First-principles data

compound	space group	theory	theoretical density [g/cm^3]	energy relative to the most stable decomposition products [meV atom⁻¹]
zirconium iridium bismuth antimonide Zr3Ir3Bi2Sb	Imm2, No. 44	r2SCAN+D4	11.80	-1